formula & space group & case & method & remark & result & expt. \\
\hline
Nb8Pd & I4/mmm & neutral H interstitial, 27-atom cell, Pd-rich & r²SCAN+rVV10 & - & defect formation enthalpy ΔH$_f$ -0.37 eV & - \\
chalcopyrite CuAlS$_2$ & - & - & HSE06 & - & theoretical maximum gap around the Fermi energy 3.189 eV; theoretical highest occupied to lowest unoccupied eigenvalue gap 3.189 eV & band gap 3.5 eV (chalcopyrite, direct) \\
Fe1 Hf2 Mn3 & R$\bar{3}$m, No. 166 & - & HSE12 & doubtful: the average over energy may be far from the value at the Fermi level itself, and can even change the other way & density of electronic states g(E) within roughly 0.4 eV on either side of the Fermi level 0.302 states/eV per atom & - \\
Hg2 Mg1 Se5 Zn2 & I$\bar{4}$m2, No. 119 & (100) facet, 4.2 Å thick layer & MS-B86bl & - & valence band maximum below the vacuum level 5.50 eV & - \\
Na2ScSbS4 & P2/m & - & SG4 & - & bulk modulus B$_0$ 51 GPa & - \\
As1 Ca1 Ga2 O7 P1 & R3, No. 146 & - & HSE06 & - & ΔE$_{mix}$ vs. R32 CaGa$_2$As$_2$O$_7$ and R32 CaGa$_2$P$_2$O$_7$ 0.678 meV/atom & - \\
Cd2Hg2ZnSe5 & I-4m2 & (100) surface, 6.4 Å film & r²SCAN+rVV10 & doubtful: it includes the strain energy of another functional's geometry & specific surface energy 0.43 J/m^2 & - \\
Ca6 F1 O5 & C2/m, No. 12 & S on the O site (site 3 of 3), 1/15 substitution & r2SCAN & - & density of electronic states g(E) within roughly 0.4 eV on either side of the Fermi level 0.200 states/eV per atom & - \\
Hf1 N5 Ti3 Zr1 & R3m, No. 160 & neutral H interstitial defect, 40-atom host supercell & r²SCAN+D3(BJ)-ATM+SOC & - & density of electronic states g(E) within roughly 0.4 eV on either side of the Fermi level 0.365 states/eV per atom & - \\
Ag2TlAsS4 & I222 & (010) surface, 16.9 Å film & HSE06 & - & theoretical minimum direct energy gap 2.339 eV & - \\
Au6 Bi1 Sn2 & C2/c, No. 15 & Sb on the Bi site, 1/4 substitution & r2SCAN & - & cell length a 11.57 angstrom; cell parameter along the b axis 9.512 angstrom; c 7.687 angstrom; average nearest-neighbor distance at the 10-coordinate dopant site 3.068 angstrom; per-atom volume change ΔV/V$_0$ -0.495 % & - \\
Al4 Co1 Ni3 & Pmmm, No. 47 & - & PBEsol & - & cell length a 2.824 angstrom; cell parameter along the b axis 4.053 angstrom; c 8.119 angstrom & - \\
Pt4S2Se5Te & P3m1 & neutral Pt vacancy (site 3 of 4), 36-atom cell & optB88-vdW & - & density of electronic states g(E) within roughly 0.4 eV on either side of the Fermi level 0.348 states/eV per atom & - \\
Ge1 Ni3 Pd1 Si1 & P3m1, No. 156 & (11$\bar{2}$0) facet, 7.9 Å thick layer & HSE06 & - & workfunction 5.01 eV & - \\
Cd3 Se2 Te1 & Cc, No. 9 & (010) facet, 11.4 Å thick layer & vdW-DF-cx & - & electron affinity (EA) 4.51 eV & - \\
CrPdAgAu & Pmmm & - & optB86b-vdW & - & density of electronic states g(E) within roughly 0.4 eV on either side of the Fermi level 0.650 states/eV per atom; spin polarization around the Fermi energy 73.57 %; maximum local spin moment 3.653 μB & - \\
Ge1 Hf1 O3 & R3m, No. 160 & (11$\bar{2}$0) facet, 11.5 Å thick layer & r2SCAN & - & specific surface energy 0.84 J/m^2 & - \\
B1 Ir4 Mg2 Sc2 & I4/mmm, No. 139 & Al on the Mg site, 1/8 substitution & r²SCAN+D3(BJ) & - & density of electronic states g(E) within roughly 0.4 eV on either side of the Fermi level 0.267 states/eV per atom & - \\
La1 Mg2 Zn3 & P6/mmm, No. 191 & Ni on the Zn site, 1/18 substitution & r2SCAN & - & density of electronic states g(E) within roughly 0.4 eV on either side of the Fermi level 0.453 states/eV per atom & - \\
Ga2 Mn1 O4 & I$\bar{4}$, No. 82 & neutral Ga monovacancy (site 1 of 2), 35-atom host supercell & PBEsol & - & net spin magnetization integrated over the cell 22 μB; maximum local spin moment 4.068 μB & - \\
Al5As4Sb & Cm & Si substituting for As (site 2 of 2), 1 in 12 & r2SCAN & doubtful & substitution energy 2.30 eV & - \\
S2 Sm1 Tl1 & R$\bar{3}$m, No. 166 & - & HSE12 & - & theoretical VBM–CBM gap 0.00 eV & - \\
delta′-NbN & - & Ba on the Nb site, 1/24 substitution & r²SCAN+rVV10 & - & substitution energy 6.02 eV & - \\
Al8 Cu1 Gd2 Ge4 Pt1 & C2/m, No. 12 & - & r2SCAN & - & average volume per atom 19.3 Å^3/atom & - \\
Sc3Rh2In4 & P-6 & Ga substituting for In (12-fold site), 1 in 12 & r²SCAN+SOC & doubtful: it includes the strain energy of another functional's geometry & substitution energy -0.23 eV & - \\
Cd1 Hg2 Se3 & Cc, No. 9 & (010) facet, 19.5 Å thick layer & PBEsol & - & specific surface energy 0.27 J/m^2 & - \\
S4 Se3 Te1 Zn8 & Pmm2, No. 25 & - & RS-DDH & - & theoretical maximum gap around the Fermi energy 2.067 eV; theoretical highest occupied to lowest unoccupied eigenvalue gap 2.067 eV & - \\
As6 Ga7 P1 & R3m, No. 160 & neutral As monovacancy (site 2 of 6), 42-atom host supercell & PBEsol & - & theoretical highest occupied to lowest unoccupied eigenvalue gap 0.000 eV & - \\
Nd1 S2 Tl1 & R$\bar{3}$m, No. 166 & - & PBEsol & - & maximum local spin moment 3.043 μB; density of electronic states g(E) within roughly 0.2 eV on either side of the Fermi level 1.577 states/eV per atom; mean carrier speed at the Fermi energy 0.678 10⁵ m/s; spin polarization around the Fermi energy 99.96 % & - \\
NiV2F12 & P-1 & neutral F vacancy (site 3 of 6), 45-atom cell, from the pure elements & HSE06 & doubtful: it includes the strain energy of another functional's geometry & defect formation enthalpy ΔH$_f$ 2.07 eV & - \\
Co3 Ir1 Ru1 & Imm2, No. 44 & - & BEEF-vdW & - & total magnetic moment per atom 0.49 μB/atom & - \\
Ag2 Cu1 & P$\bar{3}$m1, No. 164 & neutral Ag antisite on the Cu site (12-fold site), 36-atom supercell, Cu-rich conditions & r2SCAN & - & defect formation enthalpy ΔH$_f$ -0.24 eV & - \\